First-principles data

compound; space group; functional; magnetic moment [μ_B/atom]
CaIn2Te4; Cccm; r2SCAN+rVV10; 0.00
AgAlTi2O6; R-3; r²SCAN; 0.00
W2As3; C2/m; r²SCAN; 0.00
CaMg2F6; Pnma; r²SCAN; 0.00